Task: estimate the r²SCAN result for the 197Au Mössbauer spectrum of Pd3AuGa2 (space group Ibam, No. 72).
Answer: ΔEQ(Au) 1.51 mm/s, electric field gradient Vzz at Au 13.9 ×10²¹ V/m² and EFG asymmetry (Au) 0.36

Task: estimate the r²SCAN result for Ca2LaPt (space group Cmcm).
Answer: La quadrupolar coupling magnitude 19.8 MHz, highest pure quadrupole resonance frequency of lanthanum 4.25 MHz, electric field gradient Vzz at Pt -31.1 ×10²¹ V/m² and EFG asymmetry (Pt) 0.47

Q: What does r²SCAN give for the 197Au Mössbauer spectrum of Pt3Ag3Au (space group P63/m, No. 176)?
A: The ΔEQ(Au) is 0.81 mm/s, the electric field gradient Vzz at Au is 7.63 ×10²¹ V/m² and the EFG asymmetry (Au) is 0.00.

Q: What does HSE06 with spin–orbit coupling give for free carriers (electrons) in parakeldyshite (Na2ZrSi2O7)?
A: The Seebeck coefficient at room temperature and a carrier concentration of 1e+21 cm⁻³ is -4 uV/K.

Task: estimate the r2SCAN with spin–orbit coupling result for C10H14MnN8O2 (space group P-1, No. 2).
Answer: magnetic anisotropy energy density 0.011 MJ/m³ and MCA energy 0.024 meV per magnetic atom

Task: estimate the r2SCAN+rVV10 with HSE06 band edges result for In2Se3-tet on PbBi2Te4.
Answer: conduction band offset ΔEc (positive if lower in PbBi2Te4) 1.081 eV

Task: estimate the r2SCAN with HSE06 band edges result for an O_i center in Ba2Al2O5 (space group Imma, No. 74) (under the most favorable growth conditions for the defect) (remark: further charges may be stable; The perfect crystal gains by a distortion that a defect or a carrier set off in another calculation, so it is probably unstable at 0 K, and these numbers are for the undistorted form).
Answer: formation energy for EF in the middle of the band gap -0.51 eV

Task: estimate the HSE result for an Ag_i center in non-crystalline LaSiO (atomic ratio La:Si:O = 18.2:18.2:63.6) (avg. over sites) (remark: this method missed its lab check; a learned potential made the glass).
Answer: vertical defect level above Ev, charge state -1 to 0 2.71 eV and vertical transition level (-1 → 0), depth below the conduction band minimum 3.13 eV

Q: What does r2SCAN with HSE06 band edges give for a Bi_i center in Bi2Mo3O12 (space group P21/c, No. 14) (remark: further charges may be stable)?
A: The transition level ε(+/2+) measured from the VBM is 2.90 eV and the transition level ε(+/2+) measured down from the CBM is 0.78 eV.

Task: estimate the r²SCAN result for the 197Au Mössbauer spectrum of Sr5Au2Ga (space group I4/mcm, No. 140).
Answer: ΔEQ(Au) -1.57 mm/s, electric field gradient Vzz at Au -14.1 ×10²¹ V/m² and EFG asymmetry (Au) 0.56

Task: estimate the r2SCAN+U result for MnTi3(PO4)6 (space group R3, No. 146).
Answer: C15 -0.7 GPa

In the lab, Rb (Im-3m) shows a bulk modulus of 2.6 GPa (cubic, 298 K).
Q: What does HSE06+D3 give for bcc Rb?
A: The bulk modulus B is 3 GPa.

Q: What does r²SCAN give for PtInTe (space group Pca21, No. 29)?
A: The electric field gradient Vzz at Pt is 11.6 ×10²¹ V/m² and the EFG asymmetry (Pt) is 0.34.

Q: What does HSE06 with spin–orbit coupling give for p-type conduction in Tl2PtCl6 (space group Fm-3m, No. 225)?
A: The Seebeck coefficient at 900 K and a carrier concentration of 1e+18 cm⁻³ is 829 uV/K, the Seebeck coefficient at 900 K and a carrier concentration of 1e+19 cm⁻³ is 631 uV/K, the Seebeck coefficient at 900 K and a carrier concentration of 1e+20 cm⁻³ is 432 uV/K and the Seebeck coefficient at 900 K and a carrier concentration of 1e+21 cm⁻³ is 233 uV/K.

Task: estimate the r²SCAN result for LaPtGa (space group P-6m2).
Answer: electric field gradient Vzz at Pt 43.7 ×10²¹ V/m² and EFG asymmetry (Pt) 0.00

Task: estimate the r²SCAN result for Ca2AuGe2Si (space group Fmmm, No. 69).
Answer: electric field gradient Vzz at Au 30.1 ×10²¹ V/m², EFG asymmetry (Au) 0.27, Au quadrupolar coupling magnitude 398 MHz, highest pure quadrupole resonance frequency of gold 202 MHz and EFG asymmetry (Ge) 0.13